DFT results

HfO₂/GaAs(110) interface with a nearby oxygen vacancy, 4.2 Å deep in a-HfO₂ from interface 1 (top (110) surface of GaAs), 4-fold Hf-coordinated site by HSE06 (remark: one site in one model; shallow levels aren't counted; the defect moves or rebonds away from this site; a lower structure may be missing) => stable charge across the gap of GaAs 2 e
O vacancy complexed with 2 H near the Al₂O₃/As-terminated GaAs(001) heterointerface, a-Al₂O₃, 1.8 Å from interface 1 = upper As-terminated GaAs(001) surface in contact with Al₂O₃ by HISS (remark: one site in one model; shallow levels aren't counted) => stable charge across the gap of GaAs 0.00 e